DFT results

| Compound | System | Method | Remark | Result |
|---|---|---|---|---|
| CH<sub>2</sub>N adsorbed on the Si-terminated NiSi<sub>2</sub>(111) surface | - | rev-vdW-DF2 | - | d<sub>min</sub>(N–Si), adsorbate N to surface Si 1.75 Å; length of the longest C-H bond within the adsorbed species 1.11 Å; C-N bond length of the adsorbed species 1.27 Å |
| gas-phase dissociation PH(NHMe)2 → PH(NHMe) + NHMe | - | B2GP-PLYP-D3(BJ)//ωB97X-D3(BJ) | not checked against measurements | bond dissociation energy (BDE) at 0 K 3.07 eV |
| free pair of neutral selenium and lead atoms | lowest state found, referenced to the free atoms | scalar-relativistic CCSD(T) | not checked against measurements | two-body interaction energy at 0.7 Å separation 1037.9 eV; two-body interaction energy at 0.8 Å separation 629.2 eV; two-body interaction energy at 0.9 Å separation 386.6 eV; two-body interaction energy at 1 Å separation 240.3 eV |
| elementary step RhCl(PF<sub>3</sub>)* → RhCl* + PF<sub>3</sub>* on Rh(111) at an I precoverage of 4.0 nm⁻² | A = 1.01 nm² | rev-vdW-DF2 | this method puts whole depositions too far uphill | reaction energy E<sub>rxn</sub>, non-interacting separate adsorbates -0.17 eV |
| adsorbed SiI<sub>3</sub>N(CH<sub>3</sub>)<sub>2</sub> on silicon-terminated MoSi<sub>2</sub>(10-11) (hexagonal polymorph) | - | optB88-vdW//rev-vdW-DF2 | the same calculation in rev-vdW-DF2 missed its lab check on binding energies | harmonic Gibbs free energy of adsorption at 10 Pa and 200 °C 0.46 eV; harmonic Gibbs free energy of adsorption at 10 Pa and 300 °C 0.75 eV; harmonic Gibbs free energy of adsorption at 10 Pa and 400 °C 1.03 eV |
| the reaction Mo(N(CH3)2)4* + H* → Mo(N(CH3)2)3* + HN(CH3)2* on Mo(321) | - | optB88-vdW//rev-vdW-DF2 | the same calculation in rev-vdW-DF2 missed its lab check; the barrier may be far too high, as the path may not begin at the reactant's lowest pose; only an estimate, as no saddle converged; further bonds break past the saddle | E<sub>TS</sub> − E<sub>IS</sub>, with the reactants adsorbed separately as the initial state 0.85 eV |
| antipolar Pbca phase of HfO<sub>2</sub> with 6.25% of the cations replaced by La, another 6.25% by Sc and 3.12% of the O atoms removed for charge compensation | fully relaxed Hf<sub>28</sub>La<sub>2</sub>Sc<sub>2</sub>O<sub>62</sub> supercell, one special quasi-random structure | r2SCAN+rVV10 | - | average QTAIM atomic charge of La 2.12 e; average QTAIM atomic charge of Hf 2.72 e; average QTAIM atomic charge of Sc 2.14 e; average QTAIM atomic charge of O -1.36 e |
| the aqueous equilibrium [WO3(OH)]⁻ + C6H8O7 ⇌ [WO2(C6H6O7)(OH)]⁻ + H2O | ligand, in any protonation state: citrate | ωB97M-V/SMD//B3LYP-D4 with no outer waters | not checked against measurements, and ωB97M-V/SMD's mean absolute error on binding constants is 8.1 log units | common logarithm of the reaction equilibrium constant at 25 °C 8.4; standard reaction Gibbs energy at 25 °C -48.1 kJ mol⁻¹ |